Calculated properties

PBEsol gives orthorhombic Hg2 Pb2 S1 Se1 Te2 (Cmm2, #35) a V/N of 35.4 Å3/atom. PBEsol predicts that trigonal Al1 As6 In5 (P3m1, #156) (-1.5% uniaxial strain along [1-100]) has a calculated band gap of 0.00 eV. HSE06 gives PbGaAlS4 (P4/nbm) a lowest optical phonon frequency at Γ (imaginary shown as negative) of 19.24 cm-1. vdW-DF-cx gives trigonal Ge1 Sn2 (P3m1, #156) (+1.5% uniaxial strain along [0001]) a DOS within ~0.4 eV of EF of 0.157 states/eV per atom. optB88-vdW gives tetragonal As4 Hg1 Mg1 Si2 (I4̄, #82) a V/N of 24.9 Å3/atom. r2SCAN gives orthorhombic Ag1 Cu1 Sb2 (Amm2, #38) an electron-phonon coupling constant λ of 0.611 and an electron mean free path at room temperature of 7.474 nm. HISS gives trigonal B2 Ga1 N2 P1 (P3m1, #156) (on the lattice of AlB2N2P) a calculated band gap of 0.00 eV. PBEsol gives trigonal Cd5 S5 Se1 Zn1 (P3m1, #156) a V/N of 24.3 Å3/atom. HSE06+D3(BJ) gives rhombohedral Bi1 Ga1 S6 Sb2 (R3m, #160) a calculated band gap of 0.77 eV. optB88-vdW predicts that rhombohedral Al2 Ga1 N3 (R3, #146) has a formation enthalpy of -1.36 eV/atom. r2SCAN predicts that tetragonal Ag1 Ba2 C1 Co1 (P4/mmm, #123) (at 6 GPa) (remark: without LO-TO splitting) has a highest optical phonon frequency at Γ of 749 cm-1. rMS-RPBEl predicts that Pt7Ni (Fm-3m) (remark: doubtful) has a DOS within ~0.2 eV of EF of 1.529 states/eV per atom. LDA predicts that triclinic Ge1 Ir2 Sn1 Te8 (P1̄, #2) (remark: doubtful: it includes the strain energy of another functional's geometry) has a formation enthalpy of -0.20 eV/atom. LDA predicts that cubic O1 Ti1 Y3 (Pm3̄m, #221) has a DOS within ~0.2 eV of EF of 1.240 states/eV per atom and a largest on-site spin moment of 0.000 μ_B. PBEsol predicts that tetragonal Ge1 N4 Si1 Zn2 (I4̄2m, #121) (-3% uniaxial strain along [001], other dimensions held) has a ΔE vs. the undeformed cell of 9.923 meV per atom and a σ_uniaxial (tensile > 0) of -9.232 GPa. N12 gives Ti2SiGe (P2/m) a formation enthalpy of -0.71 eV/atom.